Computed values

r2SCAN+rVV10 predicts that the reaction Si-C + HBr → Si-Br + H-C of one molecule with one Si-C bond in SiCO glass without hydrogen (carbon content 9 at.%, represented by Si42C10O64) (at one 1.88 Å bond picked for a low transition state, with the attacked Si bonded to 2 O and 2 C, and the leaving C to 4 Si at angles of 87°, 109° and 139° to the bond, with the molecule beside it, before it reacts) (remark: the glass is a bond-switching model) has an interatomic distance from the attacked Si center to the leaving-group C of 1.88 angstrom, a distance between the attacked Si and the Br of the molecule of 4.87 angstrom, a distance between the attacking molecule's bromine and the transferring hydrogen of 1.43 angstrom and a leaving C–transferred H separation of 4.09 angstrom.